DFT results

r2SCAN+SOC run on K2BaBe2F8 (R-3m) finished: VB spin splitting = 0.00 meV, k-linear spin-splitting coefficient of the valence band = 0.00 eV Å, conduction band spin-splitting energy = 0.00 meV, spin-splitting coefficient α_CB = 0.00 eV Å
r2SCAN+SOC run on Zn2TeS (Cm) finished: VB spin splitting = 2 meV, k-linear spin-splitting coefficient of the valence band = 0.19 eV Å, conduction band spin-splitting energy = 1 meV, spin-splitting coefficient α_CB = 0.10 eV Å